Computed values

bare (100) face of TiN, MoO2Cl2 adsorbed on a full inhibitor layer of hexafluoroacetylacetone (enol) (bound by Hhfac → C5HO2F6* + ½ H2; 2.8 per nm²), less one molecule per cell,, in-plane cell area 1.78 nm², pressure of the gas 10 Pa; transition-state theory on rev-vdW-DF2//r2SCAN+rVV10 (remark: not checked against measurements; its electronic state is in doubt; with estimated vibrations); log10 of the equilibrium fractional coverage of the molecular (non-dissociated) precursor state at 400 °C, ignoring its reactions 0.0
amorphous SiO₂ with 4.1 OH per 100 Å² of surface, Si(NCO)4 adsorbed on a full inhibitor layer of (dimethylamino)trimethylsilane (bound by SiMe3(NMe2) + H* → SiC3H9* + C2H7N; 2.8 per nm²), less one molecule per cell,, in-plane cell area 1.45 nm², pressure of the gas 10 Pa; transition-state theory on optB88-vdW//r2SCAN+rVV10 (remark: not checked against measurements; one patch of a glass that a learned potential made; the slab has a lower form; with estimated vibrations); log10 of the equilibrium fractional coverage of the molecular (non-dissociated) precursor state at 250 °C, ignoring its reactions -4.1
amorphous HfO2 with 6.7 OH per nm², HfCl4 adsorbed on a full inhibitor layer of phenylphosphonic acid (bound by PhPO3H2 + OH* → PC6H5O3* + H* + H2O; 3.3 per nm²), 1.19 nm² cell, gas at 10 Pa; transition-state theory on ωB97M-V//r2SCAN+rVV10 (remark: not checked against measurements; it binds more strongly between the inhibitors; one patch of a glass that a learned potential made; rates may be too high at low temperature; with estimated vibrations); log10 of the equilibrium fractional coverage of the molecular (non-dissociated) precursor state at 250 °C, ignoring its reactions -1.2